Te replacing P (TeP) (site 1 of 3) in Ga4Al3P3Sb4 (space group Cm) (substitution level 1/9) was studied in HSE06, where its calculated gap between filled and empty levels equals 0.000 eV.
Within HSE03, W2As3 (space group C2/m) is found to have a density of states within about 0.4 eV of the Fermi level of 0.289 states/eV per atom.
An atomically thin sheet of MoSTe was studied in HSE06, where its calculated widest gap near the Fermi level equals 1.635 eV and its calculated gap between filled and empty levels equals 1.635 eV.
A slab model of the (111) surface of CeO2 (approximately 9 Å thick, with Se on the outermost O sites) was studied in HSE06, where its electron affinity equals 6.1 eV.
Within TM, a neutral Ga-on-Cu antisite in InCuGa2O4 (space group C2/m) (32-atom cell) is found to have a density of states within about 0.4 eV of the Fermi level of 0.155 states/eV per atom.
Ti8Ta2Al4C5Cl (space group Cm) (far pair) was studied in OFR2, where its density of states within about 0.4 eV of the Fermi level equals 0.429 states/eV per atom.
Within HSE12, a slab model of the (100) surface of Cs2MoOF5 (parent-cubic {110} orientation, thickness of about 10 Å, with replacement of the outermost fluorine by bromine) is found to have a magnetic moment of 0.1 μB per atom.
Within PBEsol, NiAu5Cu6 (space group Cmmm) is found to have a formation energy of 0.0 eV per atom.